Computed values

| Formula | Symmetry | Case | Method | Remark | Result | observed |
|---|---|---|---|---|---|---|
| orthorhombic Ag3InSn2 | Cmcm | - | PET-MAD-S 1.6 (machine-learned potential) | - | lowest optical phonon frequency at Γ (imaginary shown as negative) 30.65 cm^-1 | - |
| trigonal La3RhAl3Ge2 | P31m | - | rMGGAC | - | DOS within ~0.4 eV of EF 0.344 states/eV per atom | - |
| 1T-titanium diselenide | P-3m1 | molybdenum replacing titanium, site fraction 1/9 | HSE03 | - | net spin magnetization integrated over the cell 2.634 μ_B; maximum local spin moment 1.869 μ_B | - |
| rhombohedral germanium monosulfide (11-20) surface | R3m | 7.5 Å thick | PET-OMAD-S (machine-learned potential) | - | surface energy per unit area 0.29 J/m^2 | - |
| rhombohedral In4SnSe8 | R3m | iodine replacing selenium (next to 3 In), site fraction 1/16 | HSE06 | - | calculated HOMO-LUMO gap 0.000 eV | - |
| post-perovskite magnesium metasilicate | - | indium replacing silicon, site fraction 1/12 | LDA | doubtful: the moment doesn't fit the electron count, so bands are partly filled on this k-mesh | calculated width of the largest electronic gap close to EF 4.544 eV; calculated HOMO-LUMO gap 0.000 eV | undoped MgSiO3 (enstatite, Pbca): band gap = 8.8 eV (300 K, normal-incidence specular reflectance) |
| trigonal MgMn2O8 | P-3m1 | ultrathin sheet, N = 3 layers | r²SCAN+D3(BJ) | - | cleaving energy 0.34 J/m^2 | - |
| RuIr2Co2 | - | (0001) thin film, slab thickness of about 10 Å, indexed in the ordered cell, Ir atoms nearest the surface replaced with Cu | BEEF-vdW | - | magnetization M 0.54 μ_B/atom | - |
| Ti2NbAl5 | I4/mmm | - | PET-OMat-S (machine-learned potential) | - | V/N 16.1 Å3/atom | - |
| cubic Ta3Mo (1 1 0) surface | Fm-3m | 4.6 Å thick | r2SCAN | - | mean nearest-neighbor separation 2.639 angstrom; height difference between the highest and lowest nuclei in the film 2.328 angstrom; minimum distance between any two atoms 2.611 angstrom | - |
| monoclinic BaPbHfZrO6 | Cm | - | TASK | - | electron band mass 0.65 mₑ | - |
| hexagonal YHfPt4Ga2 (11-20) surface | P-6m2 | 4.3 Å thick | HISS | doubtful | DOS within ~0.2 eV of EF 0.391 states/eV per atom | - |
| GaAl2P3 | C2221 | (110) surface, 15.5 Å film | LDA | - | calculated band-gap energy 0.92 eV | - |
| monoclinic MgCd2Zn3Se6 | Cm | neutral zinc vacancy defect (site 3 of 3), periodic cell with 36 atoms | r2SCAN | doubtful: the moment doesn't fit the electron count, so bands are partly filled on this k-mesh | net spin magnetization integrated over the cell 1.244 μ_B; maximum local spin moment 0.182 μ_B | - |
| Ca2Ir4NiP3 | P-4m2 | neutral O interstitial, 30-atom cell | LDA | - | DOS within ~0.4 eV of EF 0.559 states/eV per atom | - |
| D03 Cu3Al | - | magnesium replacing aluminum, site fraction 1/8 | HSE06 | - | DOS within ~0.4 eV of EF 0.223 states/eV per atom | - |
| monoclinic TiVCl6 | C2/m | - | optPBE-vdW | - | calculated HOMO-LUMO gap 0.130 eV | - |
| trigonal Ba2Pt3Zn6 | P31m | neutral hydrogen interstitial, 33 atoms per supercell, pure elements as reference | BEEF-vdW | doubtful: it includes the strain energy of another functional's geometry | formation energy E_f 0.23 eV | - |
| cubic NbCo4Cu | F-43m | neutral antisite cobalt on the niobium sublattice, periodic cell with 24 atoms | LDA | - | DOS within ~0.4 eV of EF 1.428 states/eV per atom; near-EF spin polarization -45.13 %; net spin magnetization integrated over the cell 17.55 μ_B; maximum local spin moment 1.886 μ_B | - |
| tetragonal europium hydride bromide | P4/nmm | sodium replacing europium, 25% Na-doped | PBEsol | - | net spin magnetization integrated over the cell 20 μ_B; maximum local spin moment 6.507 μ_B | - |
| orthorhombic silver sulphide (0 0 1) surface | P2_12_12_1 | 10.6 Å thick | r2SCAN | - | mean nearest-neighbor separation 2.512 angstrom; height difference between the highest and lowest nuclei in the film 10.61 angstrom; minimum distance between any two atoms 2.339 angstrom | - |
| monoclinic ScAl2N3 | Cm | neutral antisite aluminum on the scandium sublattice (site 2 of 2), periodic cell with 36 atoms | r2SCAN | - | mean outward displacement of first-shell atoms from the defect site -0.155 angstrom; maximum atomic displacement in the host lattice 0.214 angstrom | - |
| NiCo2Ge2 | P-6m2 | (11-20) surface, 3.9 Å film | MACE-MPA-0 (machine-learned potential) | not the ground state | surface energy per unit area 1.16 J/m^2 | - |
| orthorhombic NbPtGe (0 1 0) surface | Pnma | 9.8 Å thick | r2SCAN | - | mean nearest-neighbor separation 2.527 angstrom; height difference between the highest and lowest nuclei in the film 8.394 angstrom; minimum distance between any two atoms 2.399 angstrom | - |